Crystal; Space group; System; Theory; Remark; Result
A15 triniobium germanide; -; K at the Nb position, on 1 of 24 sublattice sites; DFT-HSE06; -; DOS within ~0.4 eV of E_F 0.656 states/eV per atom
TiV2; P6_3/mmc, No. 194; -; MEAM (force field); -; V/N 15 Å3/atom
WMoS2Te2; P-3m1, No. 164; neutral S-on-W antisite, 48-atom simulation cell; r2SCAN+rVV10; -; "mean outward displacement of first-shell atoms from the defect site 0.122 Å; maximum displacement of a host atom from its unrelaxed position 0.193 Å"
V5P3N; P6_3/mcm, No. 193; neutral interstitial O atom, 36-site supercell, all Δμ = 0 relative to the elemental phases; DFT (LDA); doubtful: it includes the strain energy of another functional's geometry; formation energy 1.3 eV
Bi3GaO6; P2_1/c, No. 14; (001) slab, thickness t = 16.2 Å; HISS+SOC; doubtful: it includes the strain energy of another functional's geometry; specific surface energy 0.5 J/m^2
YWN3; C2/m, No. 12; (010) slab, thickness t = 5.3 Å; DFT-HSE06; -; specific surface energy 1.5 J/m^2
RuRh2; P-3m1, No. 164; neutral interstitial N atom, 27-atom supercell, Ru-rich conditions; DFT-r2SCAN; -; formation energy 1.2 eV
hexagonal perovskite Ba5Nb4O15; -; Cd at the Nb position (3-fold site), on 1 of 4 sublattice sites; AM05; -; "net spin magnetization integrated over the cell 3 μB; largest on-site spin moment 0.888 μB"
La4IrPdTe2; P2/m; neutral Te-on-Ir antisite, 32-atom cell; optB88-vdW; -; DOS within ~0.4 eV of E_F 0.647 states/eV per atom
Tl2CuAsO4; P2_1, No. 4; Si at the As position, on 1 of 4 sublattice sites; DFT-HSE06; -; "calculated largest eigenvalue gap in the neighborhood of the Fermi level 2.019 eV; calculated energy gap between occupied and unoccupied states 2.019 eV; net spin magnetization integrated over the cell 1 μB; largest on-site spin moment 0.489 μB"
Sr2Au4ZnAl3; P-4m2, No. 115; Ag at the Au position (site 2 of 3), 5% Ag-doped; AM05; -; DOS within ~0.4 eV of E_F 0.481 states/eV per atom
La2Pt3NiIn2; P3m1, No. 156; -; DFT-PBEsol; -; "DOS within ~0.2 eV of E_F 0.503 states/eV per atom; VRH shear modulus G 35.92 GPa; modulus of elasticity (Hill average) 96.18 GPa; stiffness matrix element C11 166.8 GPa; stiffness matrix element C12 102.4 GPa; stiffness matrix element C13 67.07 GPa"
Ga5Al3Se4S4; P3m1; P substituting for S (site 1 of 4), 1 in 12; PET-OMat-S+D3(BJ) (machine-learned potential); -; substitutional energy 1.9 eV
Ti3Ge; Pm-3n; Sb substituting for Ge, 1 in 8; DFT-HSE06; -; substitutional energy 0.0 eV
AlSiO3; P-31m, No. 162; (10-10) slab, thickness t = 12.3 Å; r2SCAN+D4; -; calculated smallest valence-to-conduction band gap at the same k-point 4.433 eV
CaRuIrSi2; I-4m2, No. 119; neutral Ir monovacancy, 25-atom simulation cell; DFT-r2SCAN; -; DOS within ~0.4 eV of E_F 0.463 states/eV per atom